Calculated properties

reduced-density amorphous InGaZnO<sub>4</sub> (ρ = 5.24 g cm⁻³), In atom (bonded to 5 O; to 6 O without the defect; 3.39 Å from the defect) at an O vacancy (charge +2; the missing O was bonded to 1 Ga and 2 Zn; nearest metals Zn at 2.1 Å, Zn at 3.1 Å, Zn at 3.3 Å, Zn at 3.4 Å and In at 3.4 Å) / DFT (r2SCAN) (remark: not checked against measurements; a learned potential made the glass; includes a lasting rearrangement of the glass; without the cell's charged background, about 0.2 eV higher per unit of positive charge; with the core hole its sign may differ) / initial-state ΔBE(In 1s) vs. the In mean in the defect-free film 0.81 eV / change in the atom's initial-state In 1s binding energy on introducing the defect 0.30 eV